{"compound": "As3MoTaW", "space_group": "P3m1, #156", "method": "GGA-PBEsol", "basal-plane resistivity scaling figure of merit (ρ0λ) [10⁻¹⁶ Ω m²]": 14.58, "(ρλ)_c [10⁻¹⁶ Ω m²]": 10.99, "νH": 0.264, "vL (polycrystal) [km s⁻¹]": 5.480, "transverse sound velocity vt of the polycrystalline aggregate [km s⁻¹]": 3.103, "Debye temperature ΘD from the average sound velocity [K]": 405.8}
{"compound": "B2 TiRu", "space_group": "Pm-3m", "system": "+1% biaxial strain in the (001) plane, other dimensions held", "method": "GGA-PBEsol", "basal-plane resistivity scaling figure of merit (ρ0λ) [10⁻¹⁶ Ω m²]": 15.08, "(ρλ)_c [10⁻¹⁶ Ω m²]": 15.02, "E_strained − E_unstrained [meV/atom]": 4.922, "average in-plane stress (tensile positive) [GPa]": 5.409}
{"compound": "C2TaTi", "space_group": "P-4m2, #115", "method": "GGA-PBEsol", "basal-plane resistivity scaling figure of merit (ρ0λ) [10⁻¹⁶ Ω m²]": 12.72, "(ρλ)_c [10⁻¹⁶ Ω m²]": 12.78}
{"compound": "AgSb", "space_group": "P-6m2, #187", "method": "GGA-PBEsol", "basal-plane resistivity scaling figure of merit (ρ0λ) [10⁻¹⁶ Ω m²]": 7.976, "(ρλ)_c [10⁻¹⁶ Ω m²]": 11.23}
{"compound": "Au", "system": "under biaxial strain of +2% in the (001) plane, other dimensions fixed", "method": "DFT-LDA", "basal-plane resistivity scaling figure of merit (ρ0λ) [10⁻¹⁶ Ω m²]": 8.566, "(ρλ)_c [10⁻¹⁶ Ω m²]": 8.649}
{"compound": "hcp La", "system": "external pressure of 4 GPa", "method": "r²SCAN", "basal-plane resistivity scaling figure of merit (ρ0λ) [10⁻¹⁶ Ω m²]": 9.217, "(ρλ)_c [10⁻¹⁶ Ω m²]": 6.936}
{"compound": "CN2NbTa2", "space_group": "P3m1, #156", "method": "GGA-PBEsol", "basal-plane resistivity scaling figure of merit (ρ0λ) [10⁻¹⁶ Ω m²]": 9.687, "(ρλ)_c [10⁻¹⁶ Ω m²]": 87.58, "νH": 0.232, "vL (polycrystal) [km s⁻¹]": 7.016, "transverse sound velocity vt of the polycrystalline aggregate [km s⁻¹]": 4.143, "Debye temperature ΘD from the average sound velocity [K]": 617.6}
{"compound": "CuRh", "space_group": "P-3m1", "system": "on the lattice of RuRh", "method": "r²SCAN", "basal-plane resistivity scaling figure of merit (ρ0λ) [10⁻¹⁶ Ω m²]": 6.551, "(ρλ)_c [10⁻¹⁶ Ω m²]": 8.800}
{"compound": "δ′-NNb", "space_group": "P63/mmc, #194", "system": "external pressure of 12 GPa", "method": "r²SCAN", "basal-plane resistivity scaling figure of merit (ρ0λ) [10⁻¹⁶ Ω m²]": 27.29, "(ρλ)_c [10⁻¹⁶ Ω m²]": 19.25}
{"compound": "AsIn2N", "space_group": "R3m, #160", "method": "GGA-PBEsol", "basal-plane resistivity scaling figure of merit (ρ0λ) [10⁻¹⁶ Ω m²]": 42.14, "(ρλ)_c [10⁻¹⁶ Ω m²]": 108.2}
{"compound": "rock-salt HfN", "space_group": "Fm-3m, #225", "system": "+3% [001] uniaxial strain", "method": "GGA-PBEsol", "basal-plane resistivity scaling figure of merit (ρ0λ) [10⁻¹⁶ Ω m²]": 6.455, "(ρλ)_c [10⁻¹⁶ Ω m²]": 6.976, "E_strained − E_unstrained [meV/atom]": 16.79, "axial stress under uniaxial loading (tensile positive) [GPa]": 15.13}
{"compound": "BCZr2", "space_group": "P-3m1, #164", "system": "using the Zr2CN cell parameters", "method": "r²SCAN", "basal-plane resistivity scaling figure of merit (ρ0λ) [10⁻¹⁶ Ω m²]": 19.00, "(ρλ)_c [10⁻¹⁶ Ω m²]": 6.423}
{"compound": "Ag3Ir", "space_group": "P-6m2", "method": "r²SCAN", "basal-plane resistivity scaling figure of merit (ρ0λ) [10⁻¹⁶ Ω m²]": 7.067, "(ρλ)_c [10⁻¹⁶ Ω m²]": 16.85}
{"compound": "MoP", "space_group": "P-6m2", "system": "+1.6% uniaxial strain along [0001], other dimensions held", "method": "AM05", "basal-plane resistivity scaling figure of merit (ρ0λ) [10⁻¹⁶ Ω m²]": 12.54, "(ρλ)_c [10⁻¹⁶ Ω m²]": 8.939, "E_strained − E_unstrained [meV/atom]": 5.537, "axial stress under uniaxial loading (tensile positive) [GPa]": 8.002}
{"compound": "HfIr3", "space_group": "Pm-3m, #221", "system": "(001) in-plane biaxial strain of -1.2%", "method": "GGA-PBEsol", "basal-plane resistivity scaling figure of merit (ρ0λ) [10⁻¹⁶ Ω m²]": 7.827, "(ρλ)_c [10⁻¹⁶ Ω m²]": 8.050, "E_strained − E_unstrained [meV/atom]": 6.026, "average in-plane stress (tensile positive) [GPa]": -5.517}
{"compound": "CTaTi", "space_group": "P3m1, #156", "method": "r²SCAN", "basal-plane resistivity scaling figure of merit (ρ0λ) [10⁻¹⁶ Ω m²]": 8.695, "(ρλ)_c [10⁻¹⁶ Ω m²]": 7.745}
{"compound": "L12 Pt3Sn", "system": "under biaxial strain of +2% in the (001) plane, other dimensions fixed", "method": "GGA-PBEsol", "basal-plane resistivity scaling figure of merit (ρ0λ) [10⁻¹⁶ Ω m²]": 37.87, "(ρλ)_c [10⁻¹⁶ Ω m²]": 28.10, "E_strained − E_unstrained [meV/atom]": 18.65, "average in-plane stress (tensile positive) [GPa]": 8.745}
{"compound": "hexagonal close-packed Zr", "method": "r²SCAN", "basal-plane resistivity scaling figure of merit (ρ0λ) [10⁻¹⁶ Ω m²]": 16.55, "(ρλ)_c [10⁻¹⁶ Ω m²]": 11.65}
{"compound": "B2 AuLu", "space_group": "Pm-3m, #221", "system": "under biaxial strain of +3% in the (001) plane, other dimensions fixed", "method": "r²SCAN", "basal-plane resistivity scaling figure of merit (ρ0λ) [10⁻¹⁶ Ω m²]": 11.13, "(ρλ)_c [10⁻¹⁶ Ω m²]": 11.97, "average in-plane stress (tensile positive) [GPa]": 6.143}
{"compound": "alpha-Ti", "method": "GGA-PBEsol", "basal-plane resistivity scaling figure of merit (ρ0λ) [10⁻¹⁶ Ω m²]": 12.46, "(ρλ)_c [10⁻¹⁶ Ω m²]": 9.663}
{"compound": "beta-brass (CuZn)", "space_group": "Pm-3m", "system": "+1% biaxial strain in the (111) plane", "method": "r²SCAN", "basal-plane resistivity scaling figure of merit (ρ0λ) [10⁻¹⁶ Ω m²]": 7.098, "(ρλ)_c [10⁻¹⁶ Ω m²]": 7.037}
{"compound": "Ga2La", "space_group": "P6/mmm, #191", "method": "GGA-PBEsol", "basal-plane resistivity scaling figure of merit (ρ0λ) [10⁻¹⁶ Ω m²]": 15.49, "(ρλ)_c [10⁻¹⁶ Ω m²]": 20.91}
{"compound": "LiPt5", "space_group": "P6/mmm, #191", "method": "GGA-PBEsol", "basal-plane resistivity scaling figure of merit (ρ0λ) [10⁻¹⁶ Ω m²]": 11.18, "(ρλ)_c [10⁻¹⁶ Ω m²]": 8.971, "νH": 0.317, "vL (polycrystal) [km s⁻¹]": 4.292, "transverse sound velocity vt of the polycrystalline aggregate [km s⁻¹]": 2.222, "Debye temperature ΘD from the average sound velocity [K]": 286.6}
{"compound": "γ-MoC", "space_group": "P-6m2", "system": "at 5 GPa", "method": "GGA-PBEsol", "basal-plane resistivity scaling figure of merit (ρ0λ) [10⁻¹⁶ Ω m²]": 14.95, "(ρλ)_c [10⁻¹⁶ Ω m²]": 18.20}
{"compound": "AuIn2", "space_group": "Fm-3m", "system": "-1% uniaxial strain along [001]", "method": "GGA-PBEsol", "basal-plane resistivity scaling figure of merit (ρ0λ) [10⁻¹⁶ Ω m²]": 11.13, "(ρλ)_c [10⁻¹⁶ Ω m²]": 11.06, "E_strained − E_unstrained [meV/atom]": 0.058, "axial stress under uniaxial loading (tensile positive) [GPa]": -0.297}
{"compound": "bcc Ba", "system": "uniaxially strained by +2.4% along [111], zero transverse strain", "method": "r²SCAN", "basal-plane resistivity scaling figure of merit (ρ0λ) [10⁻¹⁶ Ω m²]": 27.45, "(ρλ)_c [10⁻¹⁶ Ω m²]": 25.24, "E_strained − E_unstrained [meV/atom]": 2.404, "axial stress under uniaxial loading (tensile positive) [GPa]": 0.471}
{"compound": "B2 RhAl", "space_group": "Pm-3m", "system": "-0.5% uniaxial strain along [111]", "method": "r²SCAN", "basal-plane resistivity scaling figure of merit (ρ0λ) [10⁻¹⁶ Ω m²]": 17.16, "(ρλ)_c [10⁻¹⁶ Ω m²]": 17.54, "E_strained − E_unstrained [meV/atom]": 0.326, "axial stress under uniaxial loading (tensile positive) [GPa]": -1.586}
{"compound": "WMo2", "space_group": "I4/mmm", "method": "GGA-PBEsol", "basal-plane resistivity scaling figure of merit (ρ0λ) [10⁻¹⁶ Ω m²]": 6.788, "(ρλ)_c [10⁻¹⁶ Ω m²]": 6.463}
{"compound": "hcp Cd", "space_group": "P63/mmc, #194", "system": "-0.8% [0001] uniaxial strain", "method": "GGA-PBEsol", "basal-plane resistivity scaling figure of merit (ρ0λ) [10⁻¹⁶ Ω m²]": 12.21, "(ρλ)_c [10⁻¹⁶ Ω m²]": 11.21}
{"compound": "rock-salt SnAs", "space_group": "Fm-3m", "system": "+2% uniaxial strain along [001], other dimensions held", "method": "r²SCAN", "basal-plane resistivity scaling figure of merit (ρ0λ) [10⁻¹⁶ Ω m²]": 9.641, "(ρλ)_c [10⁻¹⁶ Ω m²]": 9.779, "E_strained − E_unstrained [meV/atom]": 4.385, "axial stress under uniaxial loading (tensile positive) [GPa]": 2.795}
{"compound": "CuNbRhRu", "space_group": "P4mm, #99", "system": "using the NbRuRhAl cell parameters", "method": "GGA-PBEsol", "basal-plane resistivity scaling figure of merit (ρ0λ) [10⁻¹⁶ Ω m²]": 10.04, "(ρλ)_c [10⁻¹⁶ Ω m²]": 34.53}
{"compound": "TaAl2", "space_group": "I4/mmm", "method": "GGA-PBEsol", "basal-plane resistivity scaling figure of merit (ρ0λ) [10⁻¹⁶ Ω m²]": 9.299, "(ρλ)_c [10⁻¹⁶ Ω m²]": 7.467}